{"formula": "AlF3", "sg": "Cmcm", "xc": "QSGW with the vertex", "band gap by QSGW with the vertex [eV]": 15.40, "least direct gap by QSGW with the vertex [eV]": 15.40, "experiment": "AlF3 (R-3c): band gap 11.0 eV (approximate value)"}
{"formula": "ordered Mg0.2Zn0.8Te", "sg": "I-4", "xc": "QSGW with the vertex", "band gap by QSGW with the vertex [eV]": 3.00, "least direct gap by QSGW with the vertex [eV]": 3.00}